DFT results

Within PBEsol+D3, trigonal HgZn3S2Te2 (P3m1) (remark: doubtful: it includes the strain energy of another functional's geometry) is found to have an E_f of -0.4 eV atom⁻¹. Within SevenNet-l3i5 (machine-learned potential), hexagonal Sr2Ag5Cd5 (P-6m2) is found to have an E_f of -0.2 eV atom⁻¹.